Computed values

PBEsol predicts that Zn5Ba (Cmcm) (r2SCAN-relaxed structure, c < b < a) has a mean Fermi velocity of 5.91 ×10⁵ m/s.

rev-vdW-DF2 predicts that the reaction CoCp(CO)2(g) + Si2H6(g) → CoSi2(s) + 5/2 C2H2(g) + 2 CO(g) + 3 H2(g) (remark: this method missed its lab check, putting depositions too far uphill) has an electronic reaction energy of 5.11 eV, a reaction free energy with each gas at 1 bar (200 °C) of 1.16 eV, a reaction free energy with each gas at 1 bar (300 °C) of 0.43 eV and a reaction free energy with each gas at 1 bar (400 °C) of -0.30 eV.

ωB97M-V//ωB97X-D3(BJ) predicts that the gas-phase ion-pair formation e⁻ + MoCl4(NEt2) → MoCl3(NEt2)⁺ + Cl⁻ + e⁻ (remark: not checked against measurements) has a thermochemical threshold energy at 0 K of 6.17 eV.

PBEsol gives the band of the skeletal bend at CH bonded to two C and Hf (mixed with the skeletal bend at Hf bonded to five C, two N and O; bend of CH bonded to two C and Hf; the higher in wavenumber of 2 such; 2 modes per cell) at the reacting site before the step O-Hf(C5H5)(NMe2)2* → O-HfH(C5H5)(NMe2)* + MeN=CH2 (earlier: HfCp(NMe2)3 binds at O-H and loses NMe2 as HNMe2) on α-cristobalite SiO2(101) with 4.9 single silanols per nm² (1.6 nm² cell) (remark: not checked against measurements; rough, from few k-points) an infrared intensity (per cell, summed over both in-plane directions) of 2.1 km/mol.

LDA predicts that a (111) superlattice composed of the perovskites SrTiO3 and SrZrO3 (1/1 cation-layer stacking, stress-free, P21/c symmetry, apc ≤ bpc ≤ cpc) (remark: the same calculation in r2SCAN+rVV10 missed its lab check; omits the quantum motion that keeps real SrTiO3 non-polar) has a soft-mode frequency along a of 132 cm-1, a soft-mode frequency along b of 133 cm-1, a soft-mode frequency along c of 133 cm-1, a soft-mode share of the ionic permittivity along a of 0.22, a soft-mode share of the ionic permittivity along b of 0.15 and a soft-mode share of the ionic permittivity along c of 0.15.

a collision-limit estimate on CCSD(T)//PBE0-D3(BJ) gives the gas-phase reaction SiEt(NMe2)3 → SiEt(NMe2)2 + NMe2 (remark: not checked against measurements) a log10 of an upper bound on the high-pressure rate constant in s⁻¹ (200 °C) of -24.6, a log10 of an upper bound on the high-pressure rate constant in s⁻¹ (300 °C) of -16.8 and a log10 of an upper bound on the high-pressure rate constant in s⁻¹ (400 °C) of -11.3.

B3LYP-D4/C-PCM gives the first transition state in the aqueous cleavage of the Si-O bond of Si(OCH3)2(CH2OC(O)(C(CH3)(=CH2)))-OCH3 by OH⁻ (3 further explicit waters, etchant at 1 mol/L, associative path; at this point: Si-O forms) a Si-O distance (bond to the leaving group) of 1.652 Å, a magnitude of the imaginary frequency of 77 cm-1, a Si-O distance (forming bond) of 2.630 Å and an angle between the forming bond and the bond to the leaving group of 79 degrees.

ωB97M-V//ωB97X-D3(BJ) gives the gas-phase dissociative electron attachment e⁻ + BF3(NHMe2) → BF2(NHMe2) + F⁻ (remark: not checked against measurements) a thermochemical threshold energy at 0 K of 4.12 eV.

ωB97M-V//ωB97X-D3(BJ) predicts that gaseous CoH (name: cobalt monohydride) (remark: a ground state's spin is unsure) has a Co 4s share of the extra electron's orbital in the relaxed anion of 43 %, a H 1s share of the extra electron's orbital in the relaxed anion of 24 %, a share of the extra electron's orbital in the relaxed anion that lies outside the free atoms' occupied shells of 30 % and a root-mean-square radius of the extra electron's orbital in the relaxed anion of 2.4 Å.

r2SCAN+rVV10 gives a Si atom (in SiH; bonded to H, and to O and 2 Ir of the surface) of reacted SiH2 (split into SiH (on Ir and O) and H (on Ir)) on (2×2)-O_fcc/Ir(111) at θ_O = 0.25 (surface coverage 0.98 nm⁻²) (remark: other products may be lower) a bond length Si-H of 1.48 Å, a bond length Si-O (to the surface) of 1.62 Å, a shortest bond length Si-Ir (to the surface) of 2.35 Å, a longest bond length Si-Ir (to the surface) of 2.42 Å and a height above the adsorbate-free surface's top heavy atom of 0.7 Å.

rev-vdW-DF2//r2SCAN+rVV10 gives the etch step (*Si)(*SiH)2SiH + HF(g) + H2O(g) → (*Si)(*SiH)SiHF + *SiH2 + H2O(g) (HF breaking the Si-Si chain bond, with H2O as the proton's relay) on Si(110):H (1 H per top Si) (cell area 1.25 nm²) (remark: r2SCAN+rVV10 missed its lab check on barriers; a lower path may exist) an activation barrier (from the adsorbed state) of 1.86 eV, a transition-state energy (relative to the separated reactants) of 1.21 eV and a reverse barrier (from the adsorbed products) of 1.52 eV.

rev-vdW-DF2 predicts that SiCl4(s) (molecular crystal, space group P21/c, Z = 4 in the primitive cell, hypothetical structure based on the Ge analogue) (remark: this method missed its lab check on differences between like compounds; melting and decomposition are ignored; this functional's sublimation energies depend on the pseudopotentials) has a log10 of the vapor pressure in Pa (-100 °C) of -0.9, a log10 of the vapor pressure in Pa (-50 °C) of 2.3, a log10 of the vapor pressure in Pa (0 °C) of 4.2, a log10 of the vapor pressure in Pa (25 °C) of 5.0 and a sublimation temperature at a vapor pressure of 1 Torr of 221 K.

PBE0-D3(BJ)//ωB97X-D3(BJ) predicts that gaseous Pt(C2H4)(CO)2 (name: dicarbonyl(ethylene)platinum) (remark: not checked against measurements) has a vertical ionization energy of 9.20 eV, an adiabatic ionization energy of 8.43 eV, a vertical electron affinity of 0.33 eV, an adiabatic electron affinity of 0.51 eV and an anion vertical detachment energy of 0.54 eV.

ωB97M-V//ωB97X-D3(BJ) gives Cl⁻ formation from gaseous AsFCl2 by electron-induced ion-pair dissociation, leaving AsFCl⁺ (remark: not checked against measurements) a thermochemical threshold energy at 0 K of 8.50 eV.

optB88-vdW//rev-vdW-DF2 gives the NH(a) → H(a) + N(a) dissociation step on the Si-terminated (112) facet of tetragonal MoSi2 (remark: not checked against measurements; the surface itself rearranges) a reaction energy (each species adsorbed separately) of -0.09 eV.

r2SCAN ΔSCF predicts that an O atom (neighbours Zn at 1.91 Å (which has 3 O), Ga at 1.91 Å (3 O), Zn at 1.92 Å (4 O), Zn at 2.11 Å (4 O); 2.74 Å from the defect) at an O vacancy (charge 0; the missing O was bonded to 1 In, 1 Ga and 1 Zn; nearest metals In at 1.4 Å, Ga at 1.4 Å, Zn at 2.6 Å, Zn at 3.4 Å and Zn at 3.5 Å) in amorphous InGaZnO4 of low density (5.24 g/cm³) (remark: not checked against measurements; a learned potential made the glass) has a core-level O 1s binding-energy shift (relative to its element's mean in the defect-free film) of 0.39 eV.

CCSD(T)//ωB97X-D3(BJ) gives gaseous HfH2 (name: hafnium dihydride) (remark: not checked against measurements) a vertical ionization energy of 7.30 eV, an adiabatic ionization energy of 7.08 eV, a vertical electron affinity of 0.56 eV, an adiabatic electron affinity of 0.67 eV and an anion vertical detachment energy of 0.75 eV.

RPBE + transition-state theory with r2SCAN vibrations predicts that HfSi2 (Cmcm) (Hf excess of 0.2 at.%) (remark: the same calculation in r2SCAN missed its lab check on diffusion in compounds; a lower path may exist) has a Arrhenius activation energy at 300 °C of the net-transport (not tracer) diffusivity of whole formula units (along a) of 2.61 eV, a log10 of the net-transport (not tracer) diffusivity of whole formula units in cm²/s at 100 °C (along a) of -41.4, a log10 of the net-transport (not tracer) diffusivity of whole formula units in cm²/s at 300 °C (along a) of -29.1 and a log10 of the net-transport (not tracer) diffusivity of whole formula units in cm²/s at 400 °C (along a) of -25.7.

HSE06 + Boltzmann transport with a constant mean free path gives Pt5La (P6/mmm) (r2SCAN lattice parameters and atomic positions) (remark: the same calculation in r2SCAN missed its lab check; so anisotropic that a polycrystal's value can lie far from the mean) an apparent carrier density from the size of the mean Hall coefficient at 295 K of 10.6 ×10²² cm⁻³ and a Hall mobility at 295 K per nm of mean free path of 0.545 cm²/(V s).

ωB97M-V//ωB97X-D3(BJ) gives the SnF(NH2) + F⁺ + 2e⁻ channel in the electron ionization of gas-phase SnF2(NH2) (remark: not checked against measurements) a thermochemical threshold energy at 0 K of 20.34 eV.

r2SCAN molecular dynamics predicts that a recoiling Ge atom in Ge (Fd-3m) (PKA coordinated by 4 Ge, 144-atom supercell, 0 K, recoil direction [-1 0.19 0], 47° from the direction to a bonded neighbor, impact parameter 1.5 Å with the Ge atom 4.5 Å ahead) (remark: not checked against measurements) has a threshold displacement energy (for any lasting damage) of 19.7 eV and a threshold displacement energy (for a Frenkel pair, not necessarily of the struck atom) of 19.7 eV.

RPBE gives the Σ77 (8-23)[11-2] symmetric tilt grain boundary in fcc Cu (remark: not checked against measurements) a work of separation of 2.08 J/m².

PBEsol predicts that wurtzite Al0.67Sc0.33N with Y on 12.5% of the cation sites (stress-free, one quasi-random Al26Sc16Y6N48 cell, single domain) (remark: the same calculation in r2SCAN+rVV10 missed its lab check) has a piezoelectric constant d33 of 45.2 pm/V, a piezoelectric constant d31 of -16.5 pm/V, a piezoelectric constant d15 of -2.5 pm/V and a piezoelectric constant d33,f of a clamped film (along c) of 18.82 pm/V.

rev-vdW-DF2 gives the band of the bend of NH bonded to two Si (the 2nd highest in wavenumber of 4 such; one mode per cell) at the reacting site after the step N-H* + Si(nPr)Cl3 → N-Si(nPr)Cl2* + HCl on β-Si3N4(0001) with 6.0 NH2 and 6.0 NH per nm² (1.5 nm² cell) (remark: such values missed their lab check in r2SCAN+rVV10; the product may have lower forms) a harmonic wavenumber of 1194 cm-1.